{"compound": "clean Pt(111) vs. amorphous SiO₂ with 4.1 OH/nm²", "system": "initial uptake of tricarbonyl(1,3-cyclohexadiene)ruthenium with no inhibitor, 10 Pa precursor partial pressure", "method": "transition-state theory on rev-vdW-DF2//r2SCAN+rVV10 (no better than guessing on published processes)", "remark": "this method missed its lab check on sticking probabilities; first steps on ideal surfaces, not a film's selectivity; one patch of a glass that a learned potential made; the limits are for a further step that takes 1 s or no time; the slab has a lower form; this approach missed its lab check on selectivity; uptake on Pt(111) may be too high; uptake on SiO2 may be too low", "lower bound on log10 of the ratio of uptake rates, Pt(111) to SiO₂, at 150 °C": 5.1, "lower bound on log10 of the ratio of uptake rates, Pt(111) to SiO₂, at 250 °C": 5.2, "lower bound on log10 of the ratio of uptake rates, Pt(111) to SiO₂, at 350 °C": 5.3, "upper limit of the common logarithm of the uptake rate on Pt(111) divided by that on SiO₂, 150 °C": 14.5, "upper limit of the common logarithm of the uptake rate on Pt(111) divided by that on SiO₂, 250 °C": 14.6, "upper limit of the common logarithm of the uptake rate on Pt(111) divided by that on SiO₂, 350 °C": 12.9}